DFT results

| formula | symmetry | system | functional | remark | result |
|---|---|---|---|---|---|
| Sr2Sb | I4/mmm | (100) slab, slab thickness = 12.4 Å | EV93 | - | WF 2.35 eV |
| dititanium carbide | P-3m1 | - | SevenNet-0 (machine-learned potential) | - | volume 13.3 Å³ per atom |
| La5ScAs2S | Cm | - | r2SCAN+rVV10 | - | electronic density of states near the Fermi level (within about 0.4 eV) 0.993 states/eV per atom; energy of mixing ΔE_mix (reference states: Sc6As2S and La6As2S, both in space group C2/m) 50.89 meV atom⁻¹ |
| HfTiFe2Ir2Ga2 | P-4m2 | Si substituting for Ga (site 1 of 2), 1 in 8 | DFT-PBEsol | - | electronic density of states near the Fermi level (within about 0.4 eV) 0.543 states/eV per atom; spin polarization near the Fermi level 5.17 %; total spin moment per cell 0.287 Bohr magnetons; maximum site-projected spin moment 0.047 Bohr magnetons |
| Fe2NiGa | I4/mmm | (100) slab, slab thickness = 6.9 Å | DFT-PBEsol | - | ⟨d_NN⟩ 2.419 Å; separation of the film's two opposite outermost atomic planes 5.319 Å; minimum interatomic distance 2.394 Å |
| Pd9CuSn2 | P4/mmm | Ni substituting for Pd (site 1 of 4), 1 in 18 | DFT-r2SCAN | - | lattice parameter a 4.004 Å; c 11.42 Å; mean distance between the dopant and its 12 nearest neighbours 2.694 Å; relative variation of the volume per atom -1.037 % |
| Sc2ZrPd3 | P4/mmm | B_i^× defect, cell size N_atoms = 24 | r2SCAN+D3(BJ) | - | electronic density of states near the Fermi level (within about 0.4 eV) 0.647 states/eV per atom |
| SrTl | Pm-3m | (110) surface, 11.4 Å film | DFT-r2SCAN | - | surface energy σ 0.55 J/m² |
| Ga2AlAs3 | Cc | - | HLE16 | - | hole eff. mass (directional harmonic avg.) 0.205 m_e |
| Ge2Si5C | P3m1 | neutral Ge-on-Si antisite (site 2 of 5), 32-atom cell | DFT-r2SCAN | - | electronic density of states near the Fermi level (within about 0.4 eV) 0.067 states/eV per atom |
| WCrO4 | Cmmm | - | PBEsol+SOC | not the ground state | magnetization M 0.54 μ_B/atom |
| CsZnBr3 | C2/m | (001) surface, 11.6 Å film | DFT-HSE06 | - | calculated E_gap 5.28 eV |
| AgTeCl5F | I4mm | - | DFT-PBEsol | - | volume 29.3 Å³ per atom |
| gallium(II) selenide | - | S_Se defect (site 1 of 3) in a sheet, on 1 of 18 sublattice sites | BLYP+D3(BJ) | doubtful: it includes the strain energy of another functional's geometry | substitution energy -0.43 eV |
| Hf6TiN7 | R-3 | Ti_Hf^× defect, pure-element reservoirs, 28-atom supercell | r2SCAN+SOC | doubtful: it includes the strain energy of another functional's geometry | formation energy E_f -0.08 eV |
| WMnNi2 | I4/mmm | - | DFT-PBEsol | - | volume 11.7 Å³ per atom |